crystal & symmetry & theory & hole mass (harmonic mean over directions) [m_e] \\
\hline
tetragonal yttrium niobium oxide YNbO4 & #119 & DFT (PBEsol) & 2.791 \\
rhombohedral NaLiTaNbO6 & #146 & DFT-LDA & 2.843 \\